According to GGA-PBEsol, BaTi3O6 (P4/mmm) (remark: doubtful) has a largest atomic spin magnetic moment of 0.986 μ_B.
According to HSE06 hybrid DFT, KMnP2S7 (C2) has a largest atomic spin magnetic moment of 3.829 μ_B.
According to r2SCAN meta-GGA, Ca₃ScFeO₆ (R3̄c, rhombohedral) has a largest atomic spin magnetic moment of 4.040 μ_B.
At the HSEsol level, an atomically thin sheet of MnFeSSe (+2.4% uniaxial strain in its plane, at right angles to a shortest lattice vector, other dimensions held) (remark: doubtful) shows a largest atomic spin magnetic moment of 3.912 μ_B.
According to GGA-PBEsol, MgMnTe₂ (Cm, monoclinic) (+0.75% uniaxial strain along [001]) has a largest atomic spin magnetic moment of 4.135 μ_B, an elastic strain energy of 0.197 meV per atom and a longitudinal stress in uniaxial tension (+) or compression (−) of 0.279 GPa.
At the WC level, HgMnS₂ (P3m1, trigonal) (on the lattice of HgZnS2) shows a largest atomic spin magnetic moment of 4.076 μ_B.
According to GGA-PBEsol, Ni₂Cu₃ (R3̄m, rhombohedral) (+1% uniaxial strain along [0001]) (remark: doubtful) has a largest atomic spin magnetic moment of 0.158 μ_B.
According to GGA-PBE, Zr₂CrRe₂B₆ (C2/c, monoclinic) has a largest atomic spin magnetic moment of 0.000 μ_B.
According to PBE+U, NaCr₃Ni₂O₈ (Cm, monoclinic) has a largest atomic spin magnetic moment of 2.960 μ_B.
According to r2SCAN meta-GGA, Cs₂Co₂ZnO₄ (C2/c, monoclinic) has a largest atomic spin magnetic moment of 2.530 μ_B.
At the DFT-LDA level, FeCo (Pm3̄m, cubic) (on the lattice of FePd) shows a largest atomic spin magnetic moment of 2.876 μ_B. Experiment gives unstrained FeCo (ordered CsCl type, Pm-3m) an ordered moment of 3.05 μB (for Fe, approximate).
At the HSE06 hybrid DFT level, a sheet of CoCl2 shows a largest atomic spin magnetic moment of 2.648 μ_B.
At the r2SCAN meta-GGA level, Na₃Fe₂NiO₆ (C2/m, monoclinic) shows a largest atomic spin magnetic moment of 3.930 μ_B.
According to GGA-PBEsol, MnCO3 (R-3c) (at 5 GPa) has a largest atomic spin magnetic moment of 4.483 μ_B. In experiments on MnCO3 (calcite, R-3c) at ambient pressure, the ordered moment is 5 μB (for Mn).
At the GGA-PBE level, VAl3O6 (R3) shows a largest atomic spin magnetic moment of 1.827 μ_B.
According to GGA-PBE, an atomically thin sheet of CoC₂N₂S₂ (+6% uniaxial strain in its plane, at right angles to a shortest lattice vector, other dimensions held) has a largest atomic spin magnetic moment of 0.822 μ_B, an elastic strain energy of 30.46 meV per atom and a 2D uniaxial stress σ (positive in tension) of 5.995 N/m.
At the AM05+U level, nickel oxide (NiO) (R3̄m, rhombohedral) (+1.5% biaxial strain in the (0001) plane) shows a largest atomic spin magnetic moment of 1.673 μ_B. In the lab, unstrained NiO (rhombohedral, R-3m) shows an ordered moment of 2 μB (for Ni, neutron diffraction).
At the GGA-PBE level, MnWSb₂ (P3̄m1, trigonal) (at 1.5 GPa) shows a largest atomic spin magnetic moment of 2.915 μ_B.
At the GGA-PBE level, RbFeZr₂O₆ (Amm2, orthorhombic) (remark: not the ground state) shows a largest atomic spin magnetic moment of 4.086 μ_B.
According to GGA-PBE, Mo₄GaSe₄S₄ (Cm, monoclinic) (-2.25% uniaxial strain along [001]) has a largest atomic spin magnetic moment of 0.237 μ_B.
According to r2SCAN meta-GGA, chromium niobate (CrNbO₄) (I4̄m2, tetragonal) (+1% biaxial strain in the (001) plane) has a largest atomic spin magnetic moment of 2.856 μ_B, an elastic strain energy of 2.850 meV per atom and a mean in-plane stress σ_∥ (positive = tensile) of 4.042 GPa.
According to PBE+U, ZrV₆Pb₂O₁₈ (P1, triclinic) has a largest atomic spin magnetic moment of 1.030 μ_B.
According to PBE+U, Cu₂MnGeO₄ (Pc, monoclinic) has a largest atomic spin magnetic moment of 4.570 μ_B.
At the r2SCAN meta-GGA level, Sb₂VMoO₈ (Pc, monoclinic) shows a largest atomic spin magnetic moment of 1.680 μ_B.